Calculated properties

* FeMoO4 (P-1), element: Fe: PBEsol+U+V average linear-response Hubbard U 8.17 eV, linear-response inter-site V averaged over the ligands 1.27 eV, PBEsol+U+V d-orbital weight at the VBM 27 %
* Mg4VO5 (C2/m), element: V: PBEsol+U+V average linear-response Hubbard U 5.97 eV, linear-response inter-site V averaged over the ligands 0.87 eV, PBEsol+U+V d-orbital weight at the VBM 69 %
* β-Mn2V2O7, element: Mn: PBEsol+U+V average linear-response Hubbard U 7.26 eV, linear-response inter-site V averaged over the ligands 1.14 eV, PBEsol+U+V d-orbital weight at the VBM 24 %